Simulation summary

formula	system	method	remark	binding energy (positive if bound) relative to a free H atom and a free F atom (charge +2 before and after) [eV]	binding energy (positive if bound) relative to a free H atom and a free F atom (Fermi level at the VBM of amorphous InGaZnO4) [eV]	binding energy (positive if bound) relative to a free H atom and a free F atom (Fermi level at mid-gap of amorphous InGaZnO4) [eV]	binding energy (positive if bound) relative to a free H atom and a free F atom (Fermi level at the CBM of amorphous InGaZnO4) [eV]
V_O with H and F added, near the amorphous Al2O3/amorphous InGaZnO4 interface	2.0 Å into the a-Al2O3 from interface 1	HISS	one site in one model; a lower structure may be missing; not checked against measurements	8.18	8.18	8.18	8.18